## one Rh adatom at the A step of Al(111), the step with a square microfacet
RPBE results
remark: the same calculation in r2SCAN+rVV10 missed its lab check on barriers; the adatom is metastable, as it's lower once it enters or rearranges the surface; it may sink or react before it hops
activation energy for adatom hopping on the upper terrace: 0.151 eV
migration barrier along the step bottom, by hopping: 0.671 eV

## lone Zn adatom at a step of Rh(100) whose edge runs along a close-packed row
DFT-PBEsol results
remark: the same calculation in r2SCAN+rVV10 missed its lab check on barriers
activation energy for adatom hopping on the upper terrace: 0.667 eV
migration barrier along the step bottom, by hopping: 0.497 eV
step-edge crossing barrier for a downward hop, referenced to the adatom at the upper edge: 0.875 eV
Ehrlich–Schwoebel barrier for hopping (step-descent saddle energy minus terrace saddle energy): 0.268 eV
E$_a$ for step descent by exchange (initial state at the upper step edge): 1.476 eV
saddle-point energy for step descent by exchange relative to the terrace-diffusion saddle point: 0.869 eV

## adsorbed Cu monomer at a type-B step (triangular microfacet) on Zn(0001)
r2SCAN+rVV10 results
remark: this method missed its lab check on barriers
activation energy for adatom hopping on the upper terrace: 0.036 eV
migration barrier along the step bottom, by hopping: 0.352 eV
step-edge crossing barrier for a downward hop, referenced to the adatom at the upper edge: 0.044 eV
Ehrlich–Schwoebel barrier for hopping (step-descent saddle energy minus terrace saddle energy): 0.008 eV
E$_a$ for step descent by exchange (initial state at the upper step edge): 0.026 eV
saddle-point energy for step descent by exchange relative to the terrace-diffusion saddle point: -0.010 eV

## lone Mn adatom at a step of Ir(100) whose edge runs along a close-packed row
RPBE results
remark: the same calculation in r2SCAN+rVV10 missed its lab check on barriers
activation energy for adatom hopping on the upper terrace: 0.686 eV
migration barrier along the step bottom, by hopping: 0.538 eV
step-edge crossing barrier for a downward hop, referenced to the adatom at the upper edge: 0.971 eV
Ehrlich–Schwoebel barrier for hopping (step-descent saddle energy minus terrace saddle energy): 0.320 eV

## single Ru adatom at an A step (with a square microfacet), with Ni in every third site of its edge, of Ru(0001)
r2SCAN+rVV10 results
remark: this method missed its lab check on barriers; the program warned about an electronic state; functionals disagree on its spin; the slab's magnetism may be an artefact; the added element's arrangement is assumed
activation energy for adatom hopping on the upper terrace: 0.614 eV
migration barrier along the step bottom, by hopping: 1.236 eV
step-edge crossing barrier for a downward hop, referenced to the adatom at the upper edge: 0.883 eV
Ehrlich–Schwoebel barrier for hopping (step-descent saddle energy minus terrace saddle energy): 0.569 eV
E$_a$ for step descent by exchange (initial state at the upper step edge): 0.474 eV
saddle-point energy for step descent by exchange relative to the terrace-diffusion saddle point: 0.159 eV

## lone Nb adatom at a step of Pt(100) whose edge runs along a close-packed row
RPBE results
remark: the same calculation in r2SCAN+rVV10 missed its lab check on barriers; the adatom is metastable, as it's lower once it enters or rearranges the surface
activation energy for adatom hopping on the upper terrace: 1.725 eV
migration barrier along the step bottom, by hopping: 0.962 eV
step-edge crossing barrier for a downward hop, referenced to the adatom at the upper edge: 1.954 eV
Ehrlich–Schwoebel barrier for hopping (step-descent saddle energy minus terrace saddle energy): 0.507 eV
E$_a$ for step descent by exchange (initial state at the upper step edge): 0.137 eV
saddle-point energy for step descent by exchange relative to the terrace-diffusion saddle point: -1.310 eV